Simulation summary

a 5-layer stack of H-MoTe2 in AbA BcB CaC AbA CaC stacking (sites lettered from the bottom, anions in capitals) was studied in HSE06 on r2SCAN+rVV10 geometries (remark: not checked against measurements), where its conduction band minimum relative to the vacuum above (at 0.60 of the way from Γ to K) equals -3.826 eV, its share of the conduction band minimum on layer 1 from the bottom equals 27 %, its share of the conduction band minimum on layer 2 from the bottom equals 40 %, its share of the conduction band minimum on layer 3 from the bottom equals 23 %, its share of the conduction band minimum on layer 4 from the bottom equals 8 % and its share of the conduction band minimum on layer 5 from the bottom equals 2 %.